Relaxed structures from a DFT study of Ir(CH2CHCH2)3 adsorbed on Ir(211) precovered with 5.5 H per nm²

They can include metastable forms and reference structures, such as a clean host or a free molecule. Learned potentials proposed many of the starting structures, and made any amorphous part.

A slab (C9H25Ir121), relaxed in rev-vdW-DF2 with the first 60 atoms held:
155
Lattice="13.643 0 0 -2.7286 13.3674 0 0 0 25" pbc="T T F"
Ir 6.822 0 6
Ir -0.273 1.337 6
Ir 6.276 2.674 6
Ir -0.819 4.01 6
Ir 5.73 5.347 6
Ir -1.364 6.684 6
Ir 5.184 8.02 6
Ir -1.91 9.357 6
Ir 4.639 10.694 6
Ir -2.456 12.031 6
Ir 2.183 0.446 6.788
Ir 8.732 1.782 6.788
Ir 1.637 3.119 6.788
Ir 8.186 4.456 6.788
Ir 1.091 5.792 6.788
Ir 7.64 7.129 6.788
Ir 0.546 8.466 6.788
Ir 7.094 9.803 6.788
Ir 0 11.139 6.788
Ir 6.549 12.476 6.788
Ir 11.187 0.891 7.575
Ir 4.093 2.228 7.575
Ir 10.642 3.565 7.575
Ir 3.547 4.901 7.575
Ir 10.096 6.238 7.575
Ir 3.002 7.575 7.575
Ir 9.55 8.912 7.575
Ir 2.456 10.248 7.575
Ir 9.004 11.585 7.575
Ir 1.91 12.922 7.575
Ir 0 0 8.363
Ir 6.549 1.337 8.363
Ir -0.546 2.674 8.363
Ir 6.003 4.01 8.363
Ir -1.091 5.347 8.363
Ir 5.457 6.684 8.363
Ir -1.637 8.02 8.363
Ir 4.912 9.357 8.363
Ir -2.183 10.694 8.363
Ir 4.366 12.031 8.363
Ir 9.004 0.446 9.151
Ir 1.91 1.782 9.151
Ir 8.459 3.119 9.151
Ir 1.364 4.456 9.151
Ir 7.913 5.792 9.151
Ir 0.819 7.129 9.151
Ir 7.367 8.466 9.151
Ir 0.273 9.803 9.151
Ir 6.822 11.139 9.151
Ir -0.273 12.476 9.151
Ir 4.366 0.891 9.938
Ir 10.914 2.228 9.938
Ir 3.82 3.565 9.938
Ir 10.369 4.901 9.938
Ir 3.274 6.238 9.938
Ir 9.823 7.575 9.938
Ir 2.729 8.912 9.938
Ir 9.277 10.248 9.938
Ir 2.183 11.585 9.938
Ir 8.732 12.922 9.938
Ir 13.343 1.329 10.712
Ir 6.251 2.669 10.713
Ir 12.794 4.004 10.713
Ir 5.706 5.344 10.714
Ir 12.247 6.676 10.714
Ir 5.161 8.017 10.716
Ir 11.703 9.354 10.71
Ir 4.617 10.689 10.713
Ir 11.165 12.028 10.702
Ir 4.071 13.363 10.715
Ir 2.155 0.441 11.458
Ir 8.707 1.771 11.467
Ir 1.596 3.11 11.476
Ir 8.164 4.453 11.466
Ir 1.053 5.784 11.465
Ir 7.616 7.129 11.476
Ir 0.508 8.458 11.47
Ir 7.07 9.808 11.493
Ir -0.036 11.133 11.462
Ir 6.521 12.462 11.479
Ir 11.196 0.896 12.287
Ir 4.105 2.227 12.274
Ir 10.645 3.569 12.294
Ir 3.562 4.903 12.275
Ir 10.107 6.233 12.287
Ir 3.01 7.575 12.273
Ir 9.554 8.919 12.28
Ir 2.466 10.25 12.276
Ir 8.997 11.577 12.282
Ir 1.927 12.924 12.274
Ir 6.562 1.342 13.12
Ir -0.531 2.68 13.146
Ir 6.007 4.008 13.119
Ir -1.091 5.346 13.122
Ir 5.469 6.677 13.115
Ir -1.611 8.025 13.123
Ir 4.909 9.35 13.094
Ir -2.183 10.702 13.097
Ir 4.367 12.034 13.093
Ir -2.724 13.363 13.103
Ir 8.971 0.441 13.773
Ir 1.896 1.763 13.78
Ir 8.416 3.116 13.776
Ir 1.353 4.463 13.786
Ir 7.872 5.737 13.795
Ir 0.806 7.115 13.783
Ir 7.315 8.491 13.79
Ir 0.255 9.811 13.779
Ir -0.301 12.474 13.776
Ir 6.746 11.117 13.941
Ir 8.705 12.871 14.53
Ir 4.278 0.871 14.554
Ir 10.818 2.227 14.632
Ir 3.733 3.545 14.553
Ir 10.297 4.834 14.627
Ir 3.192 6.222 14.555
Ir 9.75 7.561 14.602
Ir 2.637 8.892 14.553
Ir 9.256 10.286 14.604
Ir 2.089 11.569 14.554
H 12.603 2.507 14.799
H 11.461 7.936 14.812
H 8.085 7.191 15.118
H 4.488 2.305 15.621
H 3.948 4.98 15.62
H 3.399 7.66 15.623
H 2.806 10.322 15.635
H 2.257 12.996 15.645
H 10.308 6.354 15.677
H 9.693 8.872 15.716
H 5.239 10.215 15.923
C 6.038 10.97 16.004
H 4.568 12.575 16.071
H 11.266 11.087 16.15
Ir 9.702 0.415 16.299
C 10.184 11.195 16.313
H 10.523 13.358 16.345
C 9.724 12.601 16.38
C 10.895 4.29 16.603
H 6.863 10.565 16.607
C 5.497 12.242 16.553
H 11.865 4.791 16.744
C 10.983 2.812 16.756
H 11.984 2.464 17.047
H 10.123 4.745 17.245
H 9.85 10.581 17.164
C 8.606 12.901 17.329
H 8.927 2.628 17.436
C 9.898 2.104 17.488
H 8.245 11.985 17.817
C 5.804 12.817 17.826
H 11.616 0.274 18.098
H 7.798 0.135 18.262
H 10.136 1.844 18.531
H 6.4 12.269 18.56

A slab (C9H25Ir121), relaxed in rev-vdW-DF2 with the first 60 atoms held:
155
Lattice="13.643 0 0 -2.7286 13.3674 0 0 0 25" pbc="T T F"
Ir 6.822 0 6
Ir -0.273 1.337 6
Ir 6.276 2.674 6
Ir -0.819 4.01 6
Ir 5.73 5.347 6
Ir -1.364 6.684 6
Ir 5.184 8.02 6
Ir -1.91 9.357 6
Ir 4.639 10.694 6
Ir -2.456 12.031 6
Ir 2.183 0.446 6.788
Ir 8.732 1.782 6.788
Ir 1.637 3.119 6.788
Ir 8.186 4.456 6.788
Ir 1.091 5.792 6.788
Ir 7.64 7.129 6.788
Ir 0.546 8.466 6.788
Ir 7.094 9.803 6.788
Ir 0 11.139 6.788
Ir 6.549 12.476 6.788
Ir 11.187 0.891 7.575
Ir 4.093 2.228 7.575
Ir 10.642 3.565 7.575
Ir 3.547 4.901 7.575
Ir 10.096 6.238 7.575
Ir 3.002 7.575 7.575
Ir 9.55 8.912 7.575
Ir 2.456 10.248 7.575
Ir 9.004 11.585 7.575
Ir 1.91 12.922 7.575
Ir 0 0 8.363
Ir 6.549 1.337 8.363
Ir -0.546 2.674 8.363
Ir 6.003 4.01 8.363
Ir -1.091 5.347 8.363
Ir 5.457 6.684 8.363
Ir -1.637 8.02 8.363
Ir 4.912 9.357 8.363
Ir -2.183 10.694 8.363
Ir 4.366 12.031 8.363
Ir 9.004 0.446 9.151
Ir 1.91 1.782 9.151
Ir 8.459 3.119 9.151
Ir 1.364 4.456 9.151
Ir 7.913 5.792 9.151
Ir 0.819 7.129 9.151
Ir 7.367 8.466 9.151
Ir 0.273 9.803 9.151
Ir 6.822 11.139 9.151
Ir -0.273 12.476 9.151
Ir 4.366 0.891 9.938
Ir 10.914 2.228 9.938
Ir 3.82 3.565 9.938
Ir 10.369 4.901 9.938
Ir 3.274 6.238 9.938
Ir 9.823 7.575 9.938
Ir 2.729 8.912 9.938
Ir 9.277 10.248 9.938
Ir 2.183 11.585 9.938
Ir 8.732 12.922 9.938
Ir 13.341 1.327 10.704
Ir 6.247 2.67 10.712
Ir 12.795 4.007 10.717
Ir 5.709 5.347 10.713
Ir 12.25 6.683 10.697
Ir 5.156 8.011 10.716
Ir 11.698 9.354 10.709
Ir 4.609 10.684 10.713
Ir 11.158 12.026 10.704
Ir 4.064 13.359 10.713
Ir 2.153 0.441 11.462
Ir 8.695 1.775 11.472
Ir 1.603 3.118 11.474
Ir 8.152 4.443 11.475
Ir 1.063 5.779 11.471
Ir 7.617 7.12 11.466
Ir 0.506 8.462 11.459
Ir 7.064 9.789 11.464
Ir -0.035 11.139 11.468
Ir 6.505 12.463 11.472
Ir 11.193 0.897 12.282
Ir 4.111 2.229 12.27
Ir 10.646 3.557 12.262
Ir 3.552 4.911 12.305
Ir 10.099 6.24 12.281
Ir 3.014 7.56 12.294
Ir 9.557 8.909 12.275
Ir 2.47 10.232 12.299
Ir 9.005 11.596 12.282
Ir 1.919 12.925 12.272
Ir 0.008 0.009 13.088
Ir 6.602 1.35 13.149
Ir -0.545 2.689 13.135
Ir 6.052 4.022 13.136
Ir -1.091 5.368 13.143
Ir 5.449 6.684 13.115
Ir 11.988 8.018 13.101
Ir 4.936 9.337 13.132
Ir -2.157 10.701 13.132
Ir 4.393 12.028 13.133
Ir 0.752 7.173 13.74
Ir 8.999 0.435 13.787
Ir 1.89 1.753 13.775
Ir 8.518 3.119 13.805
Ir 1.315 4.404 13.795
Ir 7.896 5.8 13.78
Ir 7.357 8.442 13.787
Ir 0.236 9.801 13.779
Ir 6.797 11.123 13.775
Ir -0.301 12.481 13.778
Ir 2.616 8.89 14.538
Ir 8.659 12.89 14.537
Ir 4.265 0.868 14.576
Ir 10.897 2.18 14.589
Ir 3.742 3.516 14.566
Ir 10.344 4.905 14.559
Ir 9.744 7.515 14.629
Ir 9.185 10.237 14.563
Ir 2.082 11.556 14.574
Ir 3.064 6.211 14.662
H 6.023 1.223 14.813
H 5.518 3.817 14.791
H 10.935 10.597 14.802
H 3.824 11.957 14.803
Ir -0.814 4.135 15.51
H 4.02 4.982 15.533
H 9.722 9.005 15.666
H 2.685 10.31 15.676
H 9.143 11.554 15.714
H 1.962 12.927 15.735
H 0.203 1.561 15.755
H 4.173 2.231 15.753
H -0.038 6.709 15.868
C 11.79 1.463 16.394
C 13.123 2.101 16.381
C 0.354 5.798 16.387
H 11.898 0.343 16.479
C 1.859 5.838 16.465
C 10.207 5.366 16.631
C 10.169 6.848 16.615
C 2.607 7.065 16.616
H 2.022 8.001 16.674
H 9.251 4.897 16.91
H 11.124 7.314 16.903
H 2.297 4.97 16.967
C 11.412 4.671 17.131
H 11.098 1.765 17.195
C 0.036 3.082 17.235
H 1.126 3.157 17.238
H 3.509 7.078 17.233
H 9.339 7.273 17.201
H 0.007 5.873 17.434
H 11.149 3.715 17.597
H 11.992 5.283 17.836
H -0.45 3.377 18.167

A slab (C9H25Ir121), relaxed in rev-vdW-DF2 with the first 60 atoms held:
155
Lattice="13.643 0 0 -2.7286 13.3674 0 0 0 25" pbc="T T F"
Ir 6.822 0 6
Ir -0.273 1.337 6
Ir 6.276 2.674 6
Ir -0.819 4.01 6
Ir 5.73 5.347 6
Ir -1.364 6.684 6
Ir 5.184 8.02 6
Ir -1.91 9.357 6
Ir 4.639 10.694 6
Ir -2.456 12.031 6
Ir 2.183 0.446 6.788
Ir 8.732 1.782 6.788
Ir 1.637 3.119 6.788
Ir 8.186 4.456 6.788
Ir 1.091 5.792 6.788
Ir 7.64 7.129 6.788
Ir 0.546 8.466 6.788
Ir 7.094 9.803 6.788
Ir 0 11.139 6.788
Ir 6.549 12.476 6.788
Ir 11.187 0.891 7.575
Ir 4.093 2.228 7.575
Ir 10.642 3.565 7.575
Ir 3.547 4.901 7.575
Ir 10.096 6.238 7.575
Ir 3.002 7.575 7.575
Ir 9.55 8.912 7.575
Ir 2.456 10.248 7.575
Ir 9.004 11.585 7.575
Ir 1.91 12.922 7.575
Ir 0 0 8.363
Ir 6.549 1.337 8.363
Ir -0.546 2.674 8.363
Ir 6.003 4.01 8.363
Ir -1.091 5.347 8.363
Ir 5.457 6.684 8.363
Ir -1.637 8.02 8.363
Ir 4.912 9.357 8.363
Ir -2.183 10.694 8.363
Ir 4.366 12.031 8.363
Ir 9.004 0.446 9.151
Ir 1.91 1.782 9.151
Ir 8.459 3.119 9.151
Ir 1.364 4.456 9.151
Ir 7.913 5.792 9.151
Ir 0.819 7.129 9.151
Ir 7.367 8.466 9.151
Ir 0.273 9.803 9.151
Ir 6.822 11.139 9.151
Ir -0.273 12.476 9.151
Ir 4.366 0.891 9.938
Ir 10.914 2.228 9.938
Ir 3.82 3.565 9.938
Ir 10.369 4.901 9.938
Ir 3.274 6.238 9.938
Ir 9.823 7.575 9.938
Ir 2.729 8.912 9.938
Ir 9.277 10.248 9.938
Ir 2.183 11.585 9.938
Ir 8.732 12.922 9.938
Ir 13.343 1.325 10.7
Ir 6.248 2.671 10.716
Ir 12.795 4.01 10.72
Ir 5.71 5.344 10.715
Ir 12.251 6.682 10.699
Ir 5.154 8.014 10.718
Ir 11.698 9.351 10.711
Ir 4.612 10.687 10.711
Ir 11.156 12.024 10.703
Ir 4.066 13.364 10.711
Ir 2.15 0.439 11.457
Ir 8.703 1.778 11.46
Ir 1.597 3.12 11.472
Ir 8.152 4.443 11.474
Ir 1.06 5.779 11.476
Ir 7.609 7.122 11.482
Ir 0.507 8.46 11.459
Ir 7.069 9.79 11.47
Ir -0.035 11.135 11.463
Ir 6.511 12.461 11.475
Ir 11.193 0.896 12.28
Ir 4.112 2.233 12.275
Ir 10.648 3.559 12.256
Ir 3.552 4.9 12.291
Ir 10.104 6.24 12.284
Ir 3.009 7.566 12.294
Ir 9.556 8.911 12.282
Ir 2.464 10.246 12.283
Ir 8.998 11.599 12.293
Ir 1.922 12.924 12.269
Ir 0.007 0.004 13.087
Ir 6.574 1.35 13.126
Ir -0.546 2.679 13.129
Ir 5.457 6.692 13.148
Ir 11.998 8.013 13.107
Ir 4.925 9.348 13.12
Ir -2.147 10.7 13.12
Ir 4.386 12.037 13.131
Ir 6.047 4.019 13.157
Ir -1.091 5.365 13.165
Ir 8.971 0.447 13.782
Ir 1.889 1.744 13.772
Ir 8.496 3.107 13.798
Ir 1.323 4.398 13.8
Ir 7.92 5.783 13.785
Ir 0.777 7.174 13.759
Ir 7.357 8.419 13.803
Ir 0.247 9.796 13.779
Ir 6.771 11.154 13.79
Ir -0.296 12.48 13.774
Ir 3.727 3.506 14.538
Ir 2.617 8.91 14.524
Ir 8.671 12.919 14.544
Ir 4.262 0.864 14.55
Ir 10.872 2.187 14.574
Ir 10.341 4.887 14.565
Ir 3.074 6.197 14.636
Ir 9.778 7.503 14.628
Ir 9.232 10.251 14.608
Ir 2.09 11.571 14.578
H 5.427 4.023 14.825
H 4.864 6.577 14.795
H 10.944 10.605 14.812
H 3.848 11.939 14.8
H 7.535 9.883 15.102
Ir -0.792 4.069 15.522
H 0.147 1.464 15.748
H 4.346 2.246 15.681
H 9.824 9.007 15.662
H 2.653 10.3 15.695
H 9.243 11.585 15.715
H 2.083 12.973 15.71
H 0.106 6.573 16.053
C 11.724 1.412 16.363
C 13.074 2.014 16.372
H 11.805 0.279 16.454
C 0.469 5.61 16.476
C 1.979 5.558 16.456
C 10.245 5.368 16.634
C 10.217 6.849 16.613
C 2.799 6.7 16.73
H 2.4 4.596 16.774
H 9.288 4.906 16.923
H 11.178 7.309 16.892
H 2.306 7.664 16.91
C 11.446 4.664 17.13
H 11.033 1.712 17.165
C -0.009 2.969 17.249
H 9.393 7.283 17.202
H 1.083 3.017 17.279
H 3.742 6.57 17.267
H 0.184 5.598 17.543
H 11.17 3.719 17.612
H 12.041 5.279 17.818
H -0.507 3.263 18.173

A slab (C9H25Ir121), relaxed in rev-vdW-DF2 with the first 60 atoms held:
155
Lattice="13.643 0 0 -2.7286 13.3674 0 0 0 25" pbc="T T F"
Ir 6.822 0 6
Ir -0.273 1.337 6
Ir 6.276 2.674 6
Ir -0.819 4.01 6
Ir 5.73 5.347 6
Ir -1.364 6.684 6
Ir 5.184 8.02 6
Ir -1.91 9.357 6
Ir 4.639 10.694 6
Ir -2.456 12.031 6
Ir 2.183 0.446 6.788
Ir 8.732 1.782 6.788
Ir 1.637 3.119 6.788
Ir 8.186 4.456 6.788
Ir 1.091 5.792 6.788
Ir 7.64 7.129 6.788
Ir 0.546 8.466 6.788
Ir 7.094 9.803 6.788
Ir 0 11.139 6.788
Ir 6.549 12.476 6.788
Ir 11.187 0.891 7.575
Ir 4.093 2.228 7.575
Ir 10.642 3.565 7.575
Ir 3.547 4.901 7.575
Ir 10.096 6.238 7.575
Ir 3.002 7.575 7.575
Ir 9.55 8.912 7.575
Ir 2.456 10.248 7.575
Ir 9.004 11.585 7.575
Ir 1.91 12.922 7.575
Ir 0 0 8.363
Ir 6.549 1.337 8.363
Ir -0.546 2.674 8.363
Ir 6.003 4.01 8.363
Ir -1.091 5.347 8.363
Ir 5.457 6.684 8.363
Ir -1.637 8.02 8.363
Ir 4.912 9.357 8.363
Ir -2.183 10.694 8.363
Ir 4.366 12.031 8.363
Ir 9.004 0.446 9.151
Ir 1.91 1.782 9.151
Ir 8.459 3.119 9.151
Ir 1.364 4.456 9.151
Ir 7.913 5.792 9.151
Ir 0.819 7.129 9.151
Ir 7.367 8.466 9.151
Ir 0.273 9.803 9.151
Ir 6.822 11.139 9.151
Ir -0.273 12.476 9.151
Ir 4.366 0.891 9.938
Ir 10.914 2.228 9.938
Ir 3.82 3.565 9.938
Ir 10.369 4.901 9.938
Ir 3.274 6.238 9.938
Ir 9.823 7.575 9.938
Ir 2.729 8.912 9.938
Ir 9.277 10.248 9.938
Ir 2.183 11.585 9.938
Ir 8.732 12.922 9.938
Ir 13.346 1.331 10.712
Ir 6.252 2.668 10.71
Ir 12.794 4.004 10.713
Ir 5.704 5.344 10.716
Ir 12.243 6.679 10.721
Ir 5.16 8.017 10.717
Ir 11.701 9.353 10.713
Ir 4.616 10.69 10.71
Ir 11.165 12.03 10.703
Ir 4.069 13.363 10.714
Ir 2.158 0.443 11.456
Ir 8.706 1.771 11.467
Ir 1.597 3.115 11.479
Ir 8.161 4.453 11.466
Ir 1.054 5.785 11.466
Ir 7.607 7.125 11.483
Ir 0.508 8.455 11.475
Ir 7.063 9.808 11.489
Ir -0.034 11.133 11.459
Ir 6.518 12.464 11.48
Ir 11.197 0.895 12.284
Ir 4.109 2.231 12.275
Ir 10.646 3.566 12.287
Ir 3.562 4.904 12.282
Ir 10.109 6.226 12.293
Ir 3.011 7.576 12.281
Ir 9.556 8.91 12.284
Ir 2.466 10.251 12.275
Ir 8.994 11.583 12.277
Ir 1.921 12.926 12.274
Ir 0.008 -0.001 13.108
Ir 6.561 1.343 13.12
Ir -0.535 2.679 13.147
Ir 6.013 4.006 13.12
Ir -1.09 5.347 13.121
Ir -1.619 8.03 13.14
Ir 4.906 9.359 13.092
Ir -2.182 10.704 13.098
Ir 4.362 12.034 13.088
Ir 5.501 6.685 13.151
Ir 8.973 0.442 13.774
Ir 1.891 1.763 13.779
Ir 8.415 3.118 13.776
Ir 1.348 4.464 13.787
Ir 7.915 5.768 13.792
Ir 0.799 7.113 13.784
Ir 7.357 8.49 13.791
Ir 0.248 9.813 13.777
Ir -0.304 12.475 13.775
Ir 6.743 11.12 13.944
Ir 9.204 10.266 14.54
Ir 8.728 12.87 14.535
Ir 4.276 0.872 14.553
Ir 10.816 2.223 14.636
Ir 3.722 3.53 14.556
Ir 10.292 4.821 14.615
Ir 3.188 6.223 14.585
Ir 9.732 7.602 14.598
Ir 2.617 8.904 14.556
Ir 2.086 11.571 14.553
H 12.603 2.507 14.8
H 4.971 6.587 14.807
H 11.427 8.092 14.84
H 4.478 2.302 15.632
H 10.382 6.362 15.578
H 2.789 10.323 15.646
H 2.255 12.996 15.643
H 3.754 4.92 15.697
H 3.192 7.64 15.7
H 5.211 10.228 15.908
C 6.022 10.969 16.003
H 9.363 7.978 16.116
H 4.571 12.593 16.075
H 11.166 10.812 16.247
Ir 9.73 0.389 16.3
C 10.086 11.004 16.317
C 9.724 12.441 16.387
H 10.579 13.133 16.352
C 10.836 4.314 16.611
H 6.835 10.548 16.61
C 5.493 12.244 16.558
C 10.968 2.837 16.75
H 11.783 4.844 16.796
H 11.98 2.52 17.039
H 9.621 10.376 17.096
H 10.025 4.741 17.223
C 8.628 12.838 17.327
H 8.922 2.585 17.436
C 9.908 2.088 17.479
C 5.812 12.81 17.83
H 8.236 11.97 17.873
H 11.681 0.245 18.042
H 7.822 0.145 18.265
H 10.159 1.83 18.52
H 6.398 12.251 18.563

A slab (C9H25Ir121), relaxed in rev-vdW-DF2 with the first 60 atoms held:
155
Lattice="13.643 0 0 -2.7286 13.3674 0 0 0 25" pbc="T T F"
Ir 6.822 0 6
Ir -0.273 1.337 6
Ir 6.276 2.674 6
Ir -0.819 4.01 6
Ir 5.73 5.347 6
Ir -1.364 6.684 6
Ir 5.184 8.02 6
Ir -1.91 9.357 6
Ir 4.639 10.694 6
Ir -2.456 12.031 6
Ir 2.183 0.446 6.788
Ir 8.732 1.782 6.788
Ir 1.637 3.119 6.788
Ir 8.186 4.456 6.788
Ir 1.091 5.792 6.788
Ir 7.64 7.129 6.788
Ir 0.546 8.466 6.788
Ir 7.094 9.803 6.788
Ir 0 11.139 6.788
Ir 6.549 12.476 6.788
Ir 11.187 0.891 7.575
Ir 4.093 2.228 7.575
Ir 10.642 3.565 7.575
Ir 3.547 4.901 7.575
Ir 10.096 6.238 7.575
Ir 3.002 7.575 7.575
Ir 9.55 8.912 7.575
Ir 2.456 10.248 7.575
Ir 9.004 11.585 7.575
Ir 1.91 12.922 7.575
Ir 0 0 8.363
Ir 6.549 1.337 8.363
Ir -0.546 2.674 8.363
Ir 6.003 4.01 8.363
Ir -1.091 5.347 8.363
Ir 5.457 6.684 8.363
Ir -1.637 8.02 8.363
Ir 4.912 9.357 8.363
Ir -2.183 10.694 8.363
Ir 4.366 12.031 8.363
Ir 9.004 0.446 9.151
Ir 1.91 1.782 9.151
Ir 8.459 3.119 9.151
Ir 1.364 4.456 9.151
Ir 7.913 5.792 9.151
Ir 0.819 7.129 9.151
Ir 7.367 8.466 9.151
Ir 0.273 9.803 9.151
Ir 6.822 11.139 9.151
Ir -0.273 12.476 9.151
Ir 4.366 0.891 9.938
Ir 10.914 2.228 9.938
Ir 3.82 3.565 9.938
Ir 10.369 4.901 9.938
Ir 3.274 6.238 9.938
Ir 9.823 7.575 9.938
Ir 2.729 8.912 9.938
Ir 9.277 10.248 9.938
Ir 2.183 11.585 9.938
Ir 8.732 12.922 9.938
Ir 13.348 1.324 10.697
Ir 6.24 2.668 10.72
Ir 12.798 4.002 10.717
Ir 5.705 5.341 10.713
Ir 12.25 6.678 10.703
Ir 5.156 8.014 10.714
Ir 11.699 9.352 10.707
Ir 4.606 10.691 10.711
Ir 11.156 12.022 10.714
Ir 4.062 13.365 10.714
Ir 2.156 0.44 11.46
Ir 8.691 1.781 11.471
Ir 1.606 3.115 11.472
Ir 8.147 4.445 11.47
Ir 1.054 5.777 11.476
Ir 7.598 7.119 11.468
Ir 0.513 8.46 11.457
Ir 7.049 9.796 11.468
Ir -0.037 11.13 11.47
Ir 6.502 12.472 11.472
Ir 11.191 0.901 12.267
Ir 4.102 2.236 12.3
Ir 10.644 3.572 12.26
Ir 3.545 4.898 12.298
Ir 10.115 6.217 12.268
Ir 3.011 7.576 12.275
Ir 9.555 8.92 12.259
Ir 2.459 10.251 12.271
Ir 8.995 11.611 12.294
Ir 1.918 12.922 12.274
Ir 0.012 0.004 13.096
Ir 13.099 2.654 13.119
Ir 6.045 4.016 13.139
Ir 5.481 6.677 13.139
Ir 12.002 8.005 13.086
Ir 4.951 9.363 13.143
Ir -2.162 10.681 13.144
Ir 4.386 12.037 13.134
Ir 6.588 1.36 13.159
Ir 12.553 5.332 13.172
Ir 8.996 0.446 13.782
Ir 1.887 1.728 13.767
Ir 8.51 3.132 13.809
Ir 1.301 4.471 13.8
Ir 7.93 5.796 13.791
Ir 0.772 7.155 13.775
Ir 7.384 8.464 13.792
Ir 0.238 9.782 13.774
Ir 6.809 11.151 13.785
Ir -0.312 12.466 13.778
Ir 4.254 0.843 14.534
Ir 3.145 6.242 14.528
Ir 9.728 7.555 14.521
Ir 9.188 10.226 14.534
Ir 10.872 2.218 14.565
Ir 3.635 3.531 14.628
Ir 10.357 4.919 14.608
Ir 2.615 8.895 14.573
Ir 2.066 11.558 14.571
Ir 8.696 12.923 14.556
H 5.969 1.31 14.83
H 5.412 3.899 14.774
H 4.897 6.483 14.821
H 4.371 9.255 14.808
H 10.942 10.414 14.832
H 3.806 11.919 14.812
Ir -0.731 3.928 15.541
H 9.275 11.583 15.638
H 3.09 7.612 15.718
H 2.491 10.258 15.741
H 1.98 12.924 15.725
H -0.607 6.554 15.957
H 11.684 0.153 16.418
C 11.403 1.265 16.358
C 2.378 3.273 16.444
C 11.004 6.023 16.426
C 10.569 7.44 16.419
H 2.164 2.201 16.548
C -1.169 5.774 16.505
H 11.381 8.175 16.514
H 1.48 5.226 16.581
C 1.186 4.166 16.651
C 12.534 2.097 16.823
C 3.709 3.674 16.779
H -0.13 1.621 16.935
H 10.493 1.35 16.972
H 3.883 4.701 17.114
H 10.399 5.403 17.111
H 9.737 7.669 17.102
H 4.409 2.934 17.175
C 12.232 3.307 17.498
H -0.807 5.755 17.546
H 11.174 3.542 17.643
H 0.871 3.989 17.693
H 12.878 3.668 18.299
